Simulation summary

crystal, symmetry, functional, energy above the convex hull [meV per atom], cohesive energy (E_coh) [eV atom⁻¹], theoretical density [g/cm3]
tetragonal Rb2CrH5, P4/mmm, r2SCAN meta-GGA, 12, 2.32, 2.62